1. SrNiH$_{6}$ (R$\bar{3}$m, No. 166): PBEsol bulk modulus B$_{0}$ 41 GPa
2. SbI$_{3}$ (P$\bar{3}$1m, No. 162): r2SCAN+rVV10 bulk modulus B$_{0}$ 12 GPa